Computed values

## hydrogen loss from adsorbed CH$_2$CHCHCCH$_2$ (CH$_2$CHCHCCH$_2$* → CH$_2$CCHCCH$_2$* + H*) on the Ni/Si-terminated NiSi(010) slab with bulk axes b < a < c
harmonic transition-state theory on RPBE//rev-vdW-DF2 results
remark: only an estimate, as no saddle converged
lg(k$_{fwd}$/s⁻¹) at 200 °C: 3.1
lg(k$_{fwd}$/s⁻¹) at 300 °C: 4.8
lg(k$_{fwd}$/s⁻¹) at 400 °C: 6.0
log10 of the reverse reaction rate per site in s⁻¹ at unit coverages and 300 °C: 4.8
log10 of the reactive sticking probability at 300 °C: 0.0

## α-aluminum oxide, P$_\text{O}$ defect, charge state 0, 1 unpaired electron, isotropic average
r²SCAN + T-matrix and Boltzmann transport results
remark: this method missed its lab check; leaves out scattering by the defect's spin or reorientation
lattice thermal conductivity at room temperature for a defect concentration of 1 × 10¹⁷ cm⁻³: 39.5 W/m-K
lattice thermal conductivity κ$_L$ (300 K, 1e18 defects/cm³): 39.3 W/m-K
κ$_{ph}$ (T = 300 K, n$_{def}$ = 1 × 10¹⁹ cm⁻³): 37.9 W/m-K
κ$_{latt}$(300 K) at a defect concentration of 1×10²⁰ cm⁻³: 29.5 W/m-K
lattice thermal conductivity at room temperature for a defect concentration of 1 × 10²¹ cm⁻³: 15.0 W/m-K

## germanium (Ge) [Fd-3m], interstitial Cr at the (111) extrinsic stacking fault, defect charge of +1
r²SCAN (VASP) results
q$_{Bader}$(Cr) at the lowest-energy site in or beside the fault: 0.8 e
closest chromium–germanium contact at the energetically preferred site in or adjoining the fault: 2.685 Å
net atomic charge of Cr from Bader analysis, far from the fault: 0.7 e
shortest nearest-neighbour distance d(Cr–Ge) at a site remote from the fault: 2.578 Å

## (100)-oriented HfF$_4$ surface, reaction HfCl* + F* + SiCl4(g) → HfCl2* + SiFCl3(g) at a top Hf atom (originally bonded to 6 F), simulation cell with a 1.52 nm² cross-section parallel to the surface
ωB97M-V//r²SCAN+rVV10 results
remark: not checked against measurements; a state may be metastable
ΔE$_{rxn}$ for the ligand-uptake step: -0.21 eV

## bare Cu(111) slab, reaction [C2H5O]* + HfCp(NMe2)3 → NMe2* + [C2H5O]Hf(C5H5)(NMe2)2 (HfCp(NMe2)3 = (cyclopentadienyl)tris(dimethylamido)hafnium) at a full inhibitor layer of ethanol (bound by EtOH → C2H5O* + ½ H2; 4.7 per nm²), 1.48 nm² supercell, gas pressure 10 Pa
transition-state theory on rev-vdW-DF2//r²SCAN+rVV10 results
remark: not checked against measurements; an unconfirmed saddle; the separated products may be too high; with estimated vibrations
log10 of the net turnover frequency in s⁻¹ at 150 °C, neglecting competing reactions: -11.7
log10 of the net turnover frequency in s⁻¹ at 250 °C, neglecting competing reactions: -9.9
log10 of the net turnover frequency in s⁻¹ at 350 °C, neglecting competing reactions: -8.7

## an isolated pair of neutral Li and Co atoms, lowest electronic state found, classical scattering by the repulsive part of the potential, Li striking Co at rest, by laboratory energy
scalar-relativistic r²SCAN results
remark: not checked against measurements
stopping cross section due to elastic nuclear collisions at 112 eV: 30.0 eV Å²
stopping cross section due to elastic nuclear collisions at 335 eV: 45.8 eV Å²
stopping cross section due to elastic nuclear collisions at 1118 eV: 62.9 eV Å²
stopping cross section due to elastic nuclear collisions at 3353 eV: 72.4 eV Å²

## gaseous MoF6, 10 Pa in N$_2$ carrier gas at 100 Pa
unimolecular rate theory on CCSD(T)//PBE0-D3(BJ) results
remark: the same calculation in ωB97M-V missed its lab check on main-group rates
log10 of the upper limit to the total single-step unimolecular decomposition rate in s⁻¹ at 100 °C: -30.2
log10 of the upper limit to the total single-step unimolecular decomposition rate in s⁻¹ at 200 °C: -19.9
log10 of the upper limit to the total single-step unimolecular decomposition rate in s⁻¹ at 300 °C: -13.2
log10 of the upper limit to the total single-step unimolecular decomposition rate in s⁻¹ at 400 °C: -8.6
temperature at which the upper bound on the total single-step unimolecular decomposition rate constant reaches 0.01 s⁻¹: 650 °C

## Mo(110) surface with a 1/2 ML (2×1) oxygen overlayer in threefold sites, F atom (bonded to C; one of 3 alike) of intact adsorbed hexafluorobutadiene, adsorbate coverage of 0.89 per nm²
r²SCAN on r²SCAN+rVV10 geometries results
remark: a bond of the surface opens
Bader atomic charge q(F) in the electronic ground state: -0.66 e
Q$_{Bader}$ of F (final state, incl. core-hole charge): 0.02 e
core-hole-induced increase in the adsorbate's Bader electron count (overestimates CT): 0.52
max–min spread in initial-state F 1s chemical shifts among like atoms: 0.06 eV

## rutile stannic oxide, Nb$_\text{Sn}$-Zn$_\text{Sn}$ pair, charge -1, atom: Nb with 6 O at 1.87 to 2.11 Å, part of the defect
HSE06 ΔSCF on r²SCAN geometries results
remark: such values missed their lab check, which had only other elements
Nb 3d core-level binding energy shift relative to substitutional Nb on the Sn site in charge state +1: -1.26 eV

## Si$_{0.5}$Ge$_{0.5}$(100)-(2×1) with the dangling bond of each dimer atom saturated by one H, cell footprint 1.22 nm²
r²SCAN+rVV10 results
remark: one random arrangement of the alloy
vacuum-aligned highest occupied level of the slab: -5.06 eV
conduction band minimum of the slab relative to vacuum: -3.38 eV

## reaction Cu(cyclo[CH2CH2CHCHCH2CHCHCH])* → Cu* + cyclo[CH2CH2CHCHCH2CHCHCH]* on Al-terminated θ-CuAl2(001)
rev-vdW-DF2 results
remark: this method puts whole depositions too far uphill; the surface itself rearranges
ΔE$_{rxn}$ (species adsorbed separately): 0.14 eV

## 4H-silicon carbide, N$_\text{C}$-V$_\text{C}$ pair, 4H polytype, charge 0, spin 1/2, on the hexagonal site of C and the quasi-cubic site of C, about Cs symmetry, nucleus: Si with 3 C at 1.88 to 1.92 Å and 1 Si at 2.63 Å, with the most spin, mean of 2 alike
DD-PBE0 on HSE06 geometries results
Voronoi spin population of the atom: 0.219 electrons

## a-SiN:H ([H] = 20 at.%, cell composition Si$_{44}$N$_{62}$H$_{26}$), one CO2 molecule, most stable site in a single supercell, center 1.74 Å from the nearest unperturbed host atom, shortest guest–host distance d(O–H) = 1.97 Å
rev-vdW-DF2 on r²SCAN+rVV10 geometries results
remark: not checked against measurements; the glass is a bond-switching model; for the intact gas, which may also react with the glass
solution energy (relative to the free gas, negative if bound): 0.58 eV

## amorphous multicomponent oxide with In, Ga and Zn cations in a mole ratio of 1:1:2, O atom (bonded to 1 In, 1 Ga and 2 Zn; to 1 In, 1 Ga and 1 Zn without the defect; 3.96 Å from the defect) at an O vacancy holding two H (charge +2; as one H on metal and a hydroxyl; the missing O was bonded to 2 In and 2 Zn; nearest metals In at 2.0 Å, Zn at 2.5 Å, In at 2.8 Å, Zn at 3.1 Å and Zn at 3.5 Å)
HSE06 on r²SCAN geometries results
remark: such values missed their lab check; a learned potential made the glass
¹⁷O quadrupolar coupling constant C_Q: -2.93 MHz

## gaseous VCl3Br
PBE0-D3(BJ) results
dipole moment μ: 0.25 D
highest occupied molecular orbital (HOMO) energy: -7.98 eV
calculated HOMO–LUMO gap: 3.20 eV
E$_{ZPE}$: 13.8 kJ mol⁻¹
S°(298 K): 385 J/(mol K)
calculated harmonic wavenumber of the strongest IR absorption band: 487 cm⁻¹

## O vacancy plus added NH near the interface between amorphous HfO$_2$ and the amorphous In$_2$O$_3$ beneath it, z = 0.6 Å into amorphous In$_2$O$_3$, with z = 0 at interface 1
hybrid DFT (HSE06) results
remark: one site in one model; the glass itself may hold the carrier; includes a wider rearrangement of the stack; this method missed its lab check
defect level (+2/0) above E$_V$ of a-In$_2$O$_3$: 1.74 eV

## polar orthorhombic (Pca21) HfO$_2$ with Lu on 12.5% of the cation sites and Nb on 12.5% of the cation sites, mechanically free, single SQS configuration Hf$_{24}$Lu$_4$Nb$_4$O$_{64}$, uniform polarization flip, spacer layers turn polar and polar layers turn into spacers
DFT (PBEsol) results
remark: the same calculation in r2SCAN+rVV10 missed its lab check; another path to the same state is lower; real films switch at far lower fields
intrinsic coercive field from the maximum slope of the switching path, forward: 12.8 MV/cm
intrinsic E$_c$ from the steepest slope of the path (backward): 14.0 MV/cm

## rearranged form of bare C54-TiSi2(001), after adsorbing 3.8 H per nm², removal of one surface atom as Ti(g), simulation cell with a 1.57 nm² cross-section parallel to the surface
rev-vdW-DF2//r²SCAN+rVV10 results
remark: not checked against measurements; an upper bound
lowest removal energy found among the sites, with any ligands supplied by the surface: 6.76 eV

## 3R-molybdenum disulphide [R3m], Na$_\text{Mo}$ defect
hybrid DFT (HSE06) results
highest stable defect charge state: 0.00 e

## isolated Pt atom on suspended single-layer h-BN containing a V_B, strained 6% biaxially in tension
r²SCAN+rVV10 results
remark: this method missed its lab check
−ΔE$_{ads}$ at the most stable site, relative to the free atom: 7.58 eV
saddle-point energy for permeation relative to the free atom: -7.19 eV
formation energy at the most stable site, referenced to bulk Pt: -1.47 eV
transition-state energy for passing through the sheet, relative to bulk Pt: -1.08 eV
energy at the global minimum site vs. adatom on the pristine sheet: -5.39 eV
energy change from an adatom on the pristine sheet to the transition state for crossing the sheet: -5.00 eV

## the gas-phase dissociative electron attachment e⁻ + MnOBr2 → MnOBr + Br⁻
r²SCAN-D4//ωB97X-D3(BJ) results
remark: not checked against measurements
thermodynamic threshold energy at 0 K: -0.33 eV

## bare GaAs (110) substrate, C atom (in C6H18HfN3; bonded to 3 H and N; one of 6 alike) of the adsorbed product of the step Hf(NMe2)4 → Hf(NMe2)3* + NMe2*, adsorbate coverage of 0.74 per nm²
r²SCAN+rVV10 results
remark: the product may have lower forms
bonded C–H distance: 1.10 Å
bonded C–N distance: 1.45 Å
z coordinate relative to the highest non-hydrogen atom of the slab without adsorbate: 2.0 Å

## amorphous InGaZnO4 (cooled at 270 K/ps), O atom (bonded to 1 In and 2 Ga; 3.59 Å from the defect) at interstitial H (charge -1; as a hydroxyl; nearest metals Ga at 2.3 Å, Ga at 2.8 Å, In at 3.3 Å, In at 3.3 Å and In at 3.6 Å)
DFT (r2SCAN) results
remark: such values missed their lab check; a learned potential made the glass; metals trap two of the electrons, and in HSE06 such forms are almost never as stable as charge +1
¹⁷O quadrupolar coupling constant C_Q: 4.65 MHz
quadrupole asymmetry parameter η: 0.23

## B4 ZnO, B on Zn's site, charge +1, no free-carrier scattering, 1e20 defects/cm³
PBEsol (partly with r²SCAN force constants) + T-matrix and Boltzmann transport results
remark: the same calculation in r2SCAN missed its lab check on dopants that give free carriers; the defect's scattering is probably a little low; the longest shear waves are probably too slow
average rate of phonon scattering by defects at 0.5 THz from bond-stiffness changes alone: 0.054 ns⁻¹
average rate of phonon scattering by defects at 1 THz from bond-stiffness changes alone: 0.58 ns⁻¹